Crystal  System  Method  Remark  Reactive adsorption energy from the gas (negative if exothermic) [eV]
atomic O adsorbed on amorphous SiO2 with 4.1 Si-CH3 per nm²  coverage 0.69 per nm², reacted: CH3O (with CH3 from the surface, on Si)  rev-vdW-DF2//r2SCAN+rVV10  not checked against measurements; one small patch, and a learned potential made the glass; other products may be lower  -5.60
adsorbed SiH3Cl on unpassivated Ge(100) with a p(2×2) buckled-dimer reconstruction  coverage 0.78 per nm², reacted: split into SiH3 (on Ge) and Cl (on Ge), 1 Si-Cl bond opened  HSE06-D3//r2SCAN+rVV10  the same calculation in r2SCAN+rVV10 missed its lab check; other products may be lower  -1.62
HF on clean RuAl(110)  coverage 1.00 per nm², reacted: split into F (on Al and Ru) and H (on Ru), 1 F-H bond opened  rev-vdW-DF2  the same calculation in r2SCAN+rVV10 missed its lab check; other products may be lower  -1.54
N2O adsorbed on bare Si0.5Ge0.5(100), with buckled dimers (p(2×2))  coverage 0.82 per nm², reacted: split into N2 (unbound) and O (on Si), 1 N-O bond opened  rev-vdW-DF2//r2SCAN+rVV10  the same calculation in r2SCAN+rVV10 missed its lab check; one random arrangement of the alloy; other products may be lower  -4.05
Zr(NMe2)4 adsorbed on hydroxylated wurtzite ZnO(10-10), with 3.0 terminal OH, 3.0 bridging OH and 3.0 H2O per nm²  coverage 0.75 per nm², reacted: ZrC8H25N4 (with H from the surface, on O), 1 C-H bond opened and 1 N-H bond formed  RPBE-D3//r2SCAN+rVV10  not checked against measurements; other products may be lower  -2.11
Ta(NtBu)(NEt2)3 adsorbed on Si(100)-(2×1), with one OH and one H on each dimer, and every OH on the same side of the row  coverage 0.42 per nm², reacted: TaC16H40N4 (with H from the surface, on O)  ωB97M-V//r2SCAN+rVV10  not checked against measurements; other products may be lower  -2.19
HNMe2 adsorbed on bare TiN(111), ending in Ti  coverage 1.08 per nm², reacted: split into C2H4N (on Ti) and 3 × H (on Ti), 2 C-H and 1 N-H bonds opened  vdW-DF2  the same calculation in r2SCAN+rVV10 missed its lab check; other products may be lower  -4.85
HF adsorbed on chlorinated monoclinic HfO2(-111), with 2.3 terminal Cl and 6.9 bridging Cl per nm²  coverage 0.76 per nm², reacted: split into F (on Hf) and H (on Cl), 1 F-H bond opened  HSE06-D3//r2SCAN+rVV10  not checked against measurements; other products may be lower  -0.60
SiHMe3 adsorbed on fluorinated β-Ga2O3(010), with 2.9 terminal F and 8.7 bridging F per nm²  coverage 0.73 per nm², reacted: split into SiC3H9 (on F) and H (on Ga), 1 Si-H bond opened  RPBE-D3//r2SCAN+rVV10  not checked against measurements; the surface is metastable, as it has a lower form; other products may be lower  -1.61
Mo(110) with adsorbed H2 and no other surface species or termination layer  coverage 0.89 per nm², reacted: split into 2 × H (on Mo), 1 H-H bond opened  vdW-DF2  the same calculation in r2SCAN+rVV10 missed its lab check; other products may be lower  -1.01
MgCp2 adsorbed on bare θ-TaN(0001), ending in Ta  coverage 1.12 per nm², reacted: split into MgC10H8 (on Ta) and 2 × H (on Ta), 5 Mg-C and 2 C-H bonds opened  vdW-DF2  the same calculation in r2SCAN+rVV10 missed its lab check; the surface is metastable, as it has a lower form; other products may be lower  -4.08
H2O2 on Ir(111) precovered with 0.25 ML O in fcc sites, (2×2) cell  coverage 0.98 per nm², reacted: split into 2 × OH (on Ir), 1 O-O bond opened  rev-vdW-DF2  not checked against measurements; other products may be lower  -3.10
HCl on clean ZrN(100)  coverage 0.73 per nm², reacted: split into Cl (on Zr) and H (on Zr), 1 Cl-H bond opened  r2SCAN+rVV10  this method missed its lab check; the program warned about an electronic state  -2.86
TiCl4 on a fluorinated bixbyite In2O3(111) slab with 10.1 surface F per nm²  coverage 0.56 per nm², reacted: TiFCl4 (with F from the surface, on In and O)  rev-vdW-DF2//r2SCAN+rVV10  not checked against measurements; one of several forms of this termination; other products may be lower  -1.53
GaMe3 adsorbed on chlorinated rutile TiO2(110), with 2.6 terminal Cl and 2.6 bridging Cl per nm²  coverage 0.87 per nm², reacted: split into GaCH3 (on Cl and O) and C2H6 (unbound), 2 Ga-C bonds opened and 1 C-C bond formed  HSE06-D3//r2SCAN+rVV10  not checked against measurements; electrons probably enter the slab's conduction band, so it's sensitive to the cell and method; depends on the slab's thickness; other products may be lower  -2.40
dicobalt hexacarbonyl tert-butylacetylene adsorbed on bare Rh(111)  coverage 1.01 per nm², reacted: split into Co2C10H10O4 (on Rh) and 2 × CO (on Rh), 1 C-H and 2 Co-C bonds opened and 1 Co-H bond formed  r2SCAN+rVV10  this method missed its lab check; other products may be lower  -7.52
XeF2 on amorphous InGaZnO4 with 6.9 OH/nm²  coverage 0.86 per nm², reacted: split into Xe (unbound), F (on Ga and Zn) and F (on Ga), 2 Xe-F bonds opened  RPBE-D3//r2SCAN+rVV10  not checked against measurements; one small patch, and a learned potential made the glass; the surface is metastable, as it has a lower form; other products may be lower  -1.21
SiMe2Cl2 adsorbed on bare Ru(0001)  coverage 0.99 per nm², reacted: split into SiC2H6Cl (on Ru) and Cl (on Ru), 1 Si-Cl bond opened  vdW-DF2  the same calculation in r2SCAN+rVV10 missed its lab check; other products may be lower  -1.53
HF adsorbed on bare rutile GeO2(110)  coverage 0.93 per nm², reacted: split into F (on Ge) and H (on O), 1 F-H bond opened  rev-vdW-DF2//r2SCAN+rVV10  not checked against measurements; depends on the slab's thickness  -1.61
SiH2Cl2 on clean GaN(10-10)  coverage 1.01 per nm², reacted: split into SiH2Cl (on Ga and N) and Cl (on Ga), 1 Si-Cl bond opened  RPBE-D3//r2SCAN+rVV10  not checked against measurements; other products may be lower  -2.88
Ta(NtBu)(NEt2)3 adsorbed on amorphous Al2O3 with 7.2 OH per nm²  coverage 0.45 per nm², reacted: TaC16H41N4 (with H2 from the surface, on O)  rev-vdW-DF2//r2SCAN+rVV10  not checked against measurements; one small patch, and a learned potential made the glass; the surface is metastable, as it has a lower form; other products may be lower  -1.81
HF adsorbed on bare monoclinic ZrO2(-111)  coverage 0.75 per nm², reacted: split into F (on Zr) and H (on O), 1 F-H bond opened  RPBE-D3//r2SCAN+rVV10  not checked against measurements; other products may be lower  -1.61
HF on a fluorinated bixbyite Y2O3(111) slab with 9.3 surface F per nm²  coverage 0.52 per nm², reacted: split into F (on Y) and H (on O), 1 F-H bond opened  r2SCAN+rVV10  not checked against measurements; one of several forms of this termination; other products may be lower  -1.63